Task: estimate the r²SCAN result for HfZrP2S2 (Imm2, orthorhombic).
Answer: density of states at the Fermi energy 0.16 per eV per atom

Q: What does r²SCAN give for La2Ag3InAl4 (P-4m2, tetragonal)?
A: The density of states at the Fermi energy is 0.38 per eV per atom.

Q: What does r²SCAN give for Zr4SbAs2P (P-6m2, hexagonal)?
A: The density of states at the Fermi energy is 0.28 per eV per atom.

Q: What does r²SCAN give for orthorhombic LaCu6?
A: The density of states at the Fermi energy is 0.43 per eV per atom.